Relaxed structures from a DFT study of Ti on Ga's site at the As core of the 30° Shockley partial in GaAs (F-43m)

They can include metastable forms and reference structures, such as a clean host or a free molecule. Learned potentials proposed many of the starting structures, and made any amorphous part.

The defect in the dipole's cell (As288Ga287Ti, charge -1), relaxed in r2SCAN:
576
Lattice="21.4436 -19.6645 0.9696 20.3312 19.6645 -0.8532 0 0 16.0337" pbc="T T T"
As 12.504 9.415 -0.359
Ga 28.733 10.243 -0.289
As 17.199 6.13 -0.186
As 24.158 6.124 -0.152
Ga 19.518 6.938 -0.152
Ga 26.463 6.945 -0.206
As 19.492 9.392 -0.162
As 26.435 9.397 -0.209
Ga 14.837 10.22 -0.233
Ga 21.808 10.204 -0.156
As 14.858 12.679 -0.203
Ga 24.118 13.47 -0.15
Ga 24.221 3.671 -0.1
As 21.807 12.657 -0.119
Ga 17.189 13.488 -0.128
As 24.127 15.919 -0.071
As 17.248 15.943 -0.039
Ga 19.578 16.775 -0.008
As 12.854 -0.435 0.068
Ga 12.954 -2.883 0.235
Ga 26.861 -2.861 0.234
As 29.297 -6.943 0.402
Ga 10.704 -6.18 0.423
As 10.684 -3.744 0.386
As 31.642 -3.588 0.395
Ga 31.624 -6.07 0.496
As 8.398 -6.987 0.593
Ga 6.087 -2.912 0.734
Ga 33.999 -2.809 0.864
As 6.13 -0.451 0.927
Ga 3.896 0.428 0.979
As 41.204 -0.427 1.127
Ga 38.922 0.41 1.177
As 4.243 2.869 1.224
As 34.162 -0.367 1.284
Ga 6.616 3.665 1.34
As 6.654 6.129 1.392
Ga 34.491 3.748 1.507
As 34.53 6.191 1.534
As 9.322 -0.49 1.646
Ga 8.998 6.923 1.565
Ga 11.333 10.253 1.62
As 11.426 2.816 1.701
As 32.192 2.995 1.675
As 13.693 6.13 1.723
Ga 29.913 7.006 1.67
As 29.894 9.446 1.691
Ga 13.741 3.67 1.798
Ga 27.682 3.682 1.849
As 27.627 6.139 1.79
Ga 16.02 6.943 1.804
As 16.005 9.401 1.786
As 22.966 9.388 1.844
Ga 18.33 10.212 1.84
Ga 25.276 10.206 1.805
As 25.266 12.656 1.839
As 18.431 2.855 1.903
As 25.386 2.855 1.908
Ga 20.744 3.667 1.916
As 20.683 6.12 1.86
Ga 22.996 6.936 1.853
As 18.343 12.668 1.878
Ga 20.663 13.486 1.898
As 23.221 -0.424 2.041
As 30.044 -0.41 1.953
Ga 11.573 0.366 1.99
Ga 18.545 0.404 2.045
Ga 25.521 0.402 2.006
As 20.709 15.942 1.987
Ga 23.028 16.774 1.968
As 16.236 -0.412 2.068
As 18.731 -16.79 2.215
Ga 21.046 -15.961 2.187
As 21.044 -3.689 2.179
Ga 16.384 -2.863 2.187
Ga 23.356 -2.876 2.186
As 21.112 -13.506 2.258
Ga 16.502 -12.667 2.311
Ga 23.434 -12.691 2.274
As 16.506 -10.218 2.326
As 23.455 -10.234 2.293
Ga 18.815 -9.406 2.287
Ga 25.782 -9.426 2.34
As 18.791 -6.954 2.261
As 25.773 -6.967 2.306
Ga 14.145 -6.135 2.324
Ga 21.103 -6.142 2.251
As 14.087 -3.684 2.261
As 28.053 -3.683 2.282
Ga 9.479 -2.856 2.343
Ga 30.373 -2.823 2.32
Ga 11.867 -9.395 2.442
As 11.838 -6.941 2.444
Ga 28.096 -6.14 2.378
Ga 32.17 0.655 2.378
As 30.455 -10.263 2.489
As 32.795 -6.935 2.537
Ga 7.237 -6.188 2.615
As 7.233 -3.747 2.686
Ga 35.136 -6.15 2.76
As 35.189 -3.692 2.848
Ga 37.545 -2.891 2.945
Ga 7.444 0.389 2.927
As 2.835 -0.425 3.006
Ga 0.551 0.415 3.054
As 37.784 -0.438 3.162
Ga 35.504 0.365 3.252
As 7.773 2.822 3.351
As 35.619 2.854 3.46
Ga 33.379 7.006 3.549
Ga 10.154 3.58 3.628
As 10.165 6.069 3.606
Ga 31.087 3.851 3.689
As 31.053 6.266 3.677
Ga 12.494 6.928 3.701
As 12.497 9.404 3.652
Ga 28.739 10.234 3.717
As 14.923 2.851 3.84
As 28.845 2.862 3.84
As 17.192 6.121 3.824
Ga 26.468 6.951 3.8
As 19.492 9.39 3.846
As 26.436 9.402 3.798
Ga 14.829 10.219 3.778
As 14.849 12.682 3.809
As 21.919 2.85 3.928
Ga 17.249 3.666 3.889
Ga 24.221 3.669 3.906
As 24.163 6.123 3.854
Ga 19.513 6.935 3.857
Ga 21.81 10.208 3.853
As 21.817 12.663 3.891
Ga 17.182 13.487 3.886
Ga 24.13 13.485 3.864
As 24.168 15.941 3.946
As 19.753 -0.42 4.038
Ga 15.002 0.401 4.04
Ga 22.051 0.398 4.029
Ga 28.915 0.381 3.977
As 17.235 15.943 3.982
Ga 19.564 16.774 4.007
As 12.662 -0.425 4.115
As 26.631 -0.425 4.051
As 22.191 -16.787 4.185
Ga 17.581 -15.965 4.235
Ga 24.527 -15.963 4.204
As 17.567 -3.688 4.187
As 24.535 -3.7 4.213
Ga 19.87 -2.872 4.167
Ga 26.85 -2.87 4.25
As 17.645 -13.507 4.297
As 24.593 -13.506 4.282
Ga 19.956 -12.688 4.269
As 19.971 -10.231 4.288
Ga 15.349 -9.403 4.336
Ga 22.288 -9.417 4.292
As 15.322 -6.956 4.311
As 22.271 -6.963 4.265
Ga 24.591 -6.154 4.294
Ga 17.626 -6.139 4.261
Ga 12.905 -2.867 4.258
Ga 26.928 -12.698 4.355
As 13.044 -10.219 4.411
As 26.958 -10.234 4.361
As 29.301 -6.938 4.41
Ga 10.656 -6.094 4.449
As 10.589 -3.61 4.431
As 31.659 -3.585 4.4
Ga 29.291 -9.412 4.466
Ga 31.631 -6.068 4.502
As 8.383 -6.984 4.603
Ga 6.152 -2.905 4.749
Ga 34.039 -2.845 4.858
Ga 32.253 0.651 4.862
As 6.35 -0.446 4.956
Ga 4.055 0.414 4.999
As 41.156 -0.426 5.152
Ga 38.868 0.413 5.215
As 4.241 2.873 5.237
As 34.375 -0.431 5.281
Ga 6.589 3.686 5.327
As 6.647 6.143 5.403
Ga 34.513 3.754 5.48
As 34.538 6.194 5.529
As 32.23 2.976 5.638
Ga 8.992 6.927 5.572
Ga 11.331 10.255 5.628
As 11.379 2.781 5.72
As 13.678 6.11 5.734
Ga 29.906 7.01 5.708
As 29.892 9.447 5.711
Ga 13.717 3.643 5.811
Ga 27.673 3.684 5.826
As 27.621 6.14 5.797
Ga 16.01 6.932 5.813
As 15.999 9.392 5.791
Ga 18.327 10.205 5.847
Ga 25.274 10.2 5.816
As 30.241 -0.352 5.948
As 18.44 2.853 5.907
As 25.379 2.853 5.915
Ga 20.751 3.666 5.922
As 20.686 6.12 5.867
Ga 22.997 6.934 5.857
As 22.964 9.385 5.852
As 25.26 12.648 5.856
As 18.344 12.662 5.884
Ga 20.665 13.484 5.905
As 16.28 -0.422 6.013
Ga 18.577 0.402 6.014
Ga 25.485 0.399 6.039
As 20.714 15.939 5.989
Ga 23.031 16.776 5.974
As 23.197 -0.429 6.058
As 18.72 -16.788 6.227
Ga 21.04 -15.961 6.201
As 14.104 -3.705 6.238
As 21.041 -3.692 6.186
Ga 16.397 -2.873 6.178
Ga 23.352 -2.88 6.195
Ga 11.599 0.365 6.231
As 21.108 -13.504 6.269
Ga 16.509 -12.667 6.314
Ga 23.431 -12.686 6.286
As 16.508 -10.218 6.331
As 23.456 -10.229 6.303
Ga 18.817 -9.407 6.294
As 18.791 -6.956 6.267
As 25.78 -6.958 6.317
Ga 14.155 -6.155 6.316
Ga 21.102 -6.145 6.26
As 28.075 -3.663 6.287
Ga 30.4 -2.785 6.319
Ga 11.875 -9.43 6.419
Ga 25.784 -9.419 6.355
As 11.856 -6.987 6.394
Ga 28.107 -6.126 6.386
As 30.454 -10.26 6.498
As 32.791 -6.933 6.548
Ga 7.231 -6.206 6.639
Ga 9.52 -2.99 6.595
As 7.224 -3.77 6.733
Ga 35.131 -6.148 6.779
As 35.174 -3.688 6.882
Ga 37.525 -2.878 6.965
As 2.855 -0.423 6.972
Ga 0.573 0.416 7.028
Ga 7.341 0.42 7.06
As 37.705 -0.417 7.213
As 9.516 -0.617 7.296
Ga 35.411 0.447 7.339
As 7.757 2.845 7.343
As 35.601 2.906 7.481
Ga 10.153 3.591 7.65
As 10.159 6.075 7.615
Ga 33.378 6.986 7.552
Ga 31.086 3.728 7.674
As 31.073 6.179 7.674
Ga 12.491 6.929 7.71
As 12.497 9.404 7.658
Ga 28.728 10.229 7.73
As 14.951 2.848 7.842
As 28.814 2.883 7.838
As 17.2 6.13 7.831
Ga 26.462 6.938 7.811
As 26.431 9.388 7.809
Ga 14.831 10.213 7.785
As 14.856 12.674 7.814
Ga 28.997 0.438 7.911
As 21.92 2.848 7.938
Ga 17.263 3.677 7.891
Ga 24.223 3.669 7.915
As 24.157 6.121 7.863
Ga 19.52 6.939 7.864
As 19.493 9.393 7.855
Ga 21.809 10.207 7.862
As 21.809 12.66 7.902
Ga 17.188 13.486 7.89
Ga 24.121 13.478 7.877
As 19.739 -0.42 8.045
As 26.697 -0.414 8.029
Ga 15.21 0.405 8.034
Ga 22.035 0.395 8.042
As 17.248 15.942 7.978
As 24.142 15.93 7.96
Ga 19.578 16.775 8.011
As 12.965 -0.465 8.106
As 22.191 -16.787 8.193
Ga 24.523 -15.962 8.217
As 17.566 -3.691 8.191
As 24.541 -3.693 8.221
Ga 19.868 -2.872 8.173
Ga 17.583 -15.959 8.252
As 17.642 -13.501 8.31
As 24.592 -13.506 8.291
Ga 19.956 -12.686 8.282
As 19.972 -10.229 8.298
Ga 15.343 -9.415 8.343
Ga 22.29 -9.416 8.304
As 15.319 -6.965 8.317
As 22.274 -6.96 8.274
Ga 17.623 -6.143 8.267
Ga 24.595 -6.15 8.304
Ga 12.985 -2.925 8.267
Ga 26.859 -2.862 8.251
Ga 26.928 -12.703 8.373
As 13.037 -10.234 8.414
As 26.956 -10.238 8.376
As 29.296 -6.939 8.421
As 31.642 -3.586 8.412
Ga 29.288 -9.414 8.476
Ga 10.734 -6.305 8.455
Ga 31.624 -6.068 8.513
As 10.754 -3.9 8.452
As 8.396 -7.004 8.616
Ga 6.109 -2.9 8.77
Ga 33.998 -2.806 8.88
As 6.158 -0.438 9.006
Ga 3.916 0.423 9.039
As 41.216 -0.427 9.147
Ga 38.93 0.411 9.193
As 34.16 -0.364 9.298
As 4.227 2.871 9.253
Ga 6.596 3.654 9.351
As 6.648 6.119 9.421
Ga 34.49 3.751 9.523
As 34.527 6.194 9.549
Ga 8.989 6.921 9.586
Ga 11.33 10.252 9.636
As 11.436 2.798 9.706
As 32.19 2.996 9.692
As 13.696 6.126 9.737
Ga 29.911 6.994 9.686
As 29.897 9.43 9.706
Ga 13.75 3.667 9.81
As 27.625 6.131 9.806
Ga 16.022 6.944 9.82
As 16.005 9.401 9.802
Ga 25.278 10.206 9.823
As 9.592 -0.636 9.857
As 18.447 2.857 9.915
As 25.384 2.852 9.925
Ga 20.754 3.671 9.929
Ga 27.68 3.676 9.866
As 20.689 6.124 9.875
Ga 23 6.938 9.868
As 22.968 9.39 9.861
Ga 18.33 10.212 9.857
As 18.341 12.668 9.895
As 25.272 12.655 9.86
Ga 20.662 13.487 9.917
As 30.04 -0.41 9.97
Ga 18.611 0.406 10.05
Ga 25.517 0.399 10.021
As 20.707 15.941 10.005
Ga 23.024 16.777 9.991
As 16.334 -0.423 10.064
As 23.216 -0.424 10.056
Ga 11.79 0.375 10.062
As 18.73 -16.789 10.235
Ga 21.046 -15.962 10.212
As 21.042 -3.688 10.193
Ga 16.423 -2.876 10.198
Ga 23.354 -2.876 10.201
As 21.11 -13.506 10.279
Ga 16.5 -12.668 10.327
Ga 23.434 -12.693 10.3
As 16.503 -10.218 10.342
As 23.454 -10.235 10.315
Ga 18.812 -9.406 10.303
As 18.789 -6.954 10.276
As 25.771 -6.97 10.33
Ga 14.171 -6.169 10.335
Ga 21.101 -6.142 10.267
As 14.138 -3.719 10.274
As 28.05 -3.683 10.3
Ga 30.371 -2.823 10.338
Ga 25.782 -9.43 10.37
Ga 28.094 -6.14 10.398
Ga 9.583 -3.036 10.415
Ga 32.167 0.656 10.394
As 30.452 -10.264 10.507
Ga 11.892 -9.472 10.452
As 11.891 -7.046 10.45
As 32.793 -6.936 10.553
Ga 7.245 -6.189 10.643
As 7.261 -3.749 10.717
Ga 35.134 -6.15 10.776
As 35.187 -3.692 10.863
Ga 37.542 -2.891 10.961
As 2.84 -0.429 11.048
Ga 7.492 0.324 10.986
Ga 0.557 0.413 11.082
As 37.78 -0.437 11.174
Ga 35.5 0.368 11.266
As 7.824 2.777 11.335
As 35.615 2.858 11.479
As 10.175 6.063 11.614
Ga 33.382 6.995 11.577
Ga 10.195 3.572 11.651
Ga 31.085 3.849 11.707
As 31.053 6.263 11.696
Ga 12.499 6.931 11.715
As 12.498 9.406 11.665
Ga 28.74 10.223 11.732
As 14.956 2.855 11.848
As 17.204 6.131 11.838
Ga 26.468 6.947 11.817
As 26.437 9.395 11.815
Ga 14.83 10.22 11.793
As 14.847 12.683 11.824
As 21.921 2.851 11.946
As 28.843 2.861 11.858
Ga 17.269 3.677 11.9
Ga 24.222 3.669 11.923
As 24.163 6.122 11.871
Ga 19.522 6.942 11.873
As 19.497 9.396 11.862
Ga 21.814 10.212 11.87
As 21.821 12.666 11.907
Ga 17.179 13.487 11.902
Ga 24.135 13.49 11.881
Ga 15.159 0.407 12.035
Ga 28.911 0.38 11.995
As 17.229 15.943 11.997
As 24.176 15.943 11.959
Ga 19.557 16.773 12.022
As 12.892 -0.438 12.099
As 19.765 -0.418 12.07
As 26.626 -0.425 12.07
Ga 22.059 0.399 12.054
As 22.192 -16.789 12.21
Ga 24.53 -15.972 12.237
As 17.579 -3.689 12.214
As 24.53 -3.697 12.232
Ga 19.879 -2.87 12.189
Ga 17.578 -15.963 12.255
As 17.64 -13.504 12.317
As 24.594 -13.514 12.308
Ga 19.952 -12.685 12.288
As 19.966 -10.228 12.307
Ga 22.284 -9.415 12.312
As 15.329 -6.962 12.34
As 22.266 -6.96 12.284
Ga 24.587 -6.151 12.314
Ga 17.631 -6.14 12.283
Ga 12.963 -2.896 12.26
Ga 26.847 -2.869 12.268
Ga 26.936 -12.727 12.392
As 26.961 -10.254 12.39
As 13.05 -10.235 12.45
Ga 15.35 -9.409 12.359
As 29.299 -6.941 12.428
Ga 10.72 -6.226 12.444
As 10.706 -3.797 12.425
As 31.657 -3.586 12.417
Ga 29.289 -9.416 12.485
Ga 31.629 -6.07 12.519
As 8.403 -7.002 12.617
Ga 6.155 -2.87 12.767
Ga 34.037 -2.845 12.874
Ga 32.251 0.651 12.878
Ga 4.108 0.369 13.045
As 6.426 -0.439 13.117
As 41.141 -0.427 13.165
Ga 38.858 0.413 13.229
As 34.373 -0.431 13.296
As 4.26 2.841 13.258
Ga 6.632 3.584 13.34
As 6.672 6.073 13.432
Ga 34.51 3.755 13.504
As 34.536 6.196 13.561
Ga 9 6.914 13.582
Ga 11.331 10.252 13.642
As 9.51 -0.595 13.703
As 11.44 2.801 13.723
As 32.228 2.976 13.656
As 13.699 6.128 13.744
Ga 29.907 7.01 13.727
As 29.894 9.446 13.73
Ga 13.75 3.668 13.817
Ga 27.673 3.685 13.845
As 27.621 6.14 13.816
Ga 16.024 6.945 13.826
As 16.006 9.401 13.807
Ga 25.278 10.205 13.83
As 18.443 2.857 13.927
As 25.378 2.854 13.935
Ga 20.752 3.67 13.94
As 20.688 6.123 13.884
Ga 23 6.937 13.875
As 22.968 9.389 13.869
Ga 18.332 10.21 13.863
As 18.344 12.664 13.899
As 25.273 12.653 13.866
Ga 20.663 13.484 13.918
As 30.24 -0.353 13.964
As 20.707 15.937 14.001
Ga 23.021 16.772 13.979
As 16.302 -0.415 14.067
As 23.193 -0.426 14.087
Ga 11.687 0.358 14.074
Ga 18.591 0.407 14.056
Ga 25.482 0.4 14.061
As 18.717 -16.788 14.245
Ga 21.037 -15.96 14.22
As 21.039 -3.689 14.212
Ga 16.409 -2.868 14.205
Ga 23.35 -2.876 14.216
As 21.105 -13.504 14.286
Ga 16.506 -12.664 14.336
Ga 23.429 -12.687 14.304
As 23.455 -10.229 14.32
Ga 18.813 -9.404 14.316
As 18.788 -6.952 14.294
As 25.779 -6.959 14.333
Ga 14.161 -6.15 14.343
Ga 21.099 -6.141 14.281
As 14.119 -3.7 14.272
As 28.074 -3.664 14.304
Ga 30.399 -2.786 14.336
As 16.505 -10.215 14.358
Ga 25.784 -9.42 14.371
Ga 28.106 -6.127 14.403
Ga 9.543 -2.924 14.422
As 30.455 -10.27 14.512
Ga 11.881 -9.433 14.462
As 11.868 -6.995 14.45
As 32.79 -6.936 14.564
Ga 7.247 -6.19 14.645
As 7.252 -3.756 14.73
Ga 35.13 -6.149 14.795
As 35.172 -3.689 14.899
Ga 37.523 -2.879 14.982
As 2.82 -0.429 14.976
Ga 0.551 0.417 15.039
As 37.7 -0.419 15.23
Ti 7.964 0.271 15.379
Ga 35.407 0.444 15.356
As 7.869 2.787 15.412
As 35.6 2.902 15.499
As 10.185 6.098 15.626
Ga 33.374 6.999 15.585
Ga 10.232 3.627 15.667
Ga 31.087 3.731 15.693
As 31.073 6.183 15.694
Ga 12.512 6.944 15.723
Ga 28.999 0.44 15.929
As 14.943 2.857 15.86
As 28.815 2.885 15.856
Ga 17.257 3.676 15.91
As 26.7 -0.413 16.047
Ga 15.126 0.408 16.048
As 21.917 2.85 15.959
As 19.726 -0.417 16.091
Ga 22.026 0.397 16.075
As 22.198 -16.787 16.205
Ga 24.537 -15.968 16.222
As 17.558 -3.683 16.227
As 24.542 -3.691 16.238
Ga 19.862 -2.869 16.201
Ga 17.58 -15.959 16.269
As 17.642 -13.501 16.328
As 24.595 -13.51 16.303
Ga 19.954 -12.684 16.298
As 19.972 -10.228 16.316
Ga 22.289 -9.414 16.319
As 22.274 -6.958 16.291
Ga 17.618 -6.136 16.294
Ga 24.595 -6.147 16.319
Ga 26.935 -12.718 16.373
As 26.96 -10.248 16.384
Ga 15.339 -9.403 16.369
As 15.312 -6.952 16.351
As 13.032 -10.217 16.461
Ga 29.29 -9.419 16.488
